First-principles data

DFT (r2SCAN) predicts that orthorhombic CrIrO₄ (Cmmm) has a modulus of rigidity (G) of 114 GPa and a Young's modulus of 299 GPa. DFT (r2SCAN) gives a (001) slab of tetragonal Sr₂RuN₂ (I4/mmm) a specific surface energy of 0.6 J m-2. DFT (r2SCAN) predicts that the (10-12) surface of Ti2CAs (P63/mmc) has an electron work function of 3.4 eV. strained cells' stresses (r2SCAN+rVV10) predicts that BaSrZnP2 (Cmc21) has a longitudinal modulus CL as entered in AMSET of 87 GPa. DD-RSH-CAM with spin-orbit coupling predicts that monoclinic LaGaTe₂ (P2₁/m) has a calculated band gap of 1.3 eV. TASK predicts that Sc3InSe6 (R3) has a calculated Eg^dir − Eg (TASK) of 0.47 eV. r2SCAN+rVV10 gives monoclinic MgScAlO₄ (P2₁/m) (remark: with a line 73% as strong at 814 cm⁻¹) a phonon frequency ω of the strongest Raman-active mode with 700 < ω < 1400 cm⁻¹ of 749 cm^-1. DFT (r2SCAN) predicts that cubic In₄SnS₄ (Pa3̄) has a cell volume per atom of 27 Å³/atom.